First-principles data

At the PBEsol level, Li4ZnAs2 (R-3m) shows a low-frequency dielectric constant of 10.

At the rVV10 level, HfCo$_2$Ag (No. 123) shows a cell volume per atom of 15 Å^3/atom.

According to PBEsol, Al3BN2P2 (P-4m2) (remark: without LO-TO splitting) has an ω$_{max}$(Γ) of 716 cm⁻¹.

According to r2SCAN, Ba$_2$NiSi$_3$ (No. 25) has a theoretical band-gap energy of 0.0 eV.

At the r2SCAN level, Na$_2$Ga$_2$OSe$_3$ (No. 5) shows a cell volume per atom of 22 Å^3/atom.

According to LDA, Ge3Si2C (I-4m2) (-0.5% biaxial strain in the (001) plane) has a density of states within about 0.2 eV of the Fermi energy of 0.040 states/eV per atom.

According to PBEsol, HfPd2Al (I4/mmm) has a mass per unit volume of 10.87 g/cm³, an average nearest-neighbor distance ⟨d$_{NN}$⟩ of 2.749 Å, a lattice constant a of 4.500 Å, a unit cell dimension c of 6.313 Å and a minimum pair distance r$_{min}$ around Pd sites of 2.749 Å.

According to TPSS, SrAl$_2$Y (No. 225) has a cell volume per atom of 26 Å^3/atom.

According to r2SCAN, Zr$_6$Ti$_4$ZnAg (No. 139) has a formation energy per atom of 0.0 eV atom⁻¹.

According to PET-MAD-S 1.6 (machine-learned potential), CaSnF$_6$ (No. 225) has a formation energy per atom of -3.3 eV atom⁻¹.

At the r2SCAN+D3(BJ)+SOC level, IrB$_2$ (No. 59) shows a cell volume per atom of 9 Å^3/atom.

At the HSEsol level, RuAl$_2$ (No. 139) (-0.75% [110] uniaxial strain) shows a strain-induced change in total energy of 0.943 meV/atom and a uniaxial stress σ (positive in tension) of -2.616 GPa.